Computed values

With PBE0-D3(BJ)//ωB97X-D3(BJ), we obtain for gaseous SeCl(NEtMe) (name: chloro(ethylmethylamido)selenium) (remark: not checked against measurements; the ion is at best metastable) an adiabatic ionization energy of 7.90 eV.
Calculations on gaseous SiH4 (name: silane) with r²SCAN-D4//ωB97X-D3(BJ) (remark: not checked against measurements) yield an adiabatic ionization energy (the cation is rearranged) of 10.77 eV.
Calculations on gaseous VO(NH2) (name: amidooxovanadium) with B2GP-PLYP-D3(BJ)//ωB97X-D3(BJ) (remark: not checked against measurements; spin-contaminated) yield an adiabatic ionization energy of 7.24 eV.
With CCSD(T)//ωB97X-D3(BJ), we obtain for gaseous CF2Br (name: bromodifluoromethyl radical) an adiabatic ionization energy of 8.36 eV.